DFT results

[HSE06] an O vacancy with added H near the interface of amorphous HfO2 on amorphous SiO2, 0.3 Å into the amorphous HfO2 from interface 1 (remark: one site in one model; its depth differs with its charge): net spin moment (charge state -1) = 0.00 μB, length of the H atom's shortest bond, to Hf (charge state -1) = 1.974 Å, intrinsic atomic orbital (IAO) charge of the H atom (charge state -1) = -0.27 e
[optB88-vdW//rev-vdW-DF2] Si2H6* → SiH3SiH2* + H* on Mo(110) already carrying 8.9 × 10¹⁴ Cl adatoms/cm², supercell area of 1.12 nm² (remark: not checked against measurements; an adsorbed state may be short-lived; the layer rearranges into a higher form than its reference, and a lower one may exist): reaction energy (each species adsorbed separately) = 0.21 eV
[HSE06] N on O's site in amorphous In-Ga-Zn oxide (In:Ga:Zn = 5:1:3), at an O site originally bonded to Zn at 2.06 Å, In at 2.09 Å, In at 2.12 Å, In at 2.46 Å (remark: a learned potential made the glass; not checked against measurements, and a related check on crystals missed; the RPA puts such levels lower in energy; one site in one model): transition level below conduction band (+1/-1) = 0.54 eV
[r2SCAN with HSE06 band edges] wurtzite ZnO, Na in an interstitial position, at the chemical-potential limit giving the lowest formation energy, Δμ(Na) = -0.66 eV (elemental reference) (remark: a lower state may be missing; not checked against measurements): formation energy with Fermi level at valence band top (charge +1) = -0.76 eV, formation energy with Fermi level in mid gap = 0.51 eV
[transition-state theory on r2SCAN+rVV10] amorphous Al2O3 with 7.2 OH/nm², reaction [C6H13S]* + Mo(CO)6 → [C6H13S]Mo(CO)5* + CO at a full inhibitor layer of hexanethiol (bound by HexSH + OH* → C6H13S* + H2O; 4.5 per nm²), surface cell area 1.11 nm², p = 10 Pa (remark: not checked against measurements; from a constrained structure, not a true saddle; one patch of a glass that a learned potential made; the slab has a lower form; with estimated vibrations): log10 of the net rate per site in s⁻¹, ignoring competing reactions (150 °C) = -30.5, log10 of the net rate per site in s⁻¹, ignoring competing reactions (250 °C) = -24.8, log10 of the net rate per site in s⁻¹, ignoring competing reactions (350 °C) = -20.8
[ωB97M-V//ωB97X-D3(BJ)] gas-phase electron-impact dissociative ionization e + SnCl2(AsH3) → SnCl(AsH3)⁺ + Cl + 2e (remark: not checked against measurements): thermochemical threshold energy at 0 K = 10.40 eV
[rev-vdW-DF2] fluorine atom replacing sulfur in a free-standing 2H-WS2 monolayer (remark: such values missed their lab check): transition level above valence band (+1/0) = 0.91 eV, transition level below conduction band (+1/0) = 0.96 eV, transition level relative to the vacuum level (+1/0) = -5.02 eV, transition level above valence band (0/-1) = 1.74 eV, transition level below conduction band (0/-1) = 0.12 eV, transition level relative to the vacuum level (0/-1) = -4.18 eV
[r2SCAN on HSE06 geometries] beta-Si3N4 [P63/m], Au on Si's site, charge -2, spin 1/2, about C1 symmetry, nucleus: Si with 4 N at 1.65 to 1.75 Å, 3.17 Å from the atom with the most spin: net spin on the atom (in its Voronoi cell) = 0.006 electrons
[r²SCAN] monoclinic HfO2, Ta at the Hf position, ground-state structure at each charge state q (remark: not checked against measurements): relaxation volume (charge 0) = -1.2 Å³
[optB88-vdW//rev-vdW-DF2] reaction Ru(C6H6)(chd)* + O* → Ru(cyclo[CH2CHCHCHCHCH])(C6H6)* + OH* on Ru(0001) precovered with 5.0 O per nm², 1.59 nm² cell, chd: 1,3-cyclohexadiene (remark: the same calculation in rev-vdW-DF2 missed its lab check on clean surfaces' barriers; the clean surface's cell may differ in width): energy of the transition state less that on the clean surface, both relative to the gas = 0.26 eV
[rev-vdW-DF2] TiSi2(111) (Strukturbericht C54, Si termination) with Rh on one top-plane Si site, lattice constants ordered a < b < c (remark: this method missed its lab check on pure metals; the clean surface is partly reconstructed): substitution energy (Rh taken from solid Rh, Si returned to solid Si) = 0.41 eV, segregation energy (from the like site 4.4 Å deep, negative if this site is favored) = -0.11 eV
[scalar-relativistic ωB97M-V] an isolated pair of neutral Fe and Rh atoms, lowest electronic state found, relative to the separate atoms (remark: not checked against measurements): interaction energy (1.2 Å apart) = 37.79 eV, interaction energy (1.3 Å apart) = 22.36 eV, interaction energy (1.4 Å apart) = 13.37 eV, interaction energy (1.5 Å apart) = 7.288 eV, interaction energy (1.6 Å apart) = 3.573 eV, interaction energy (1.8 Å apart) = -0.240 eV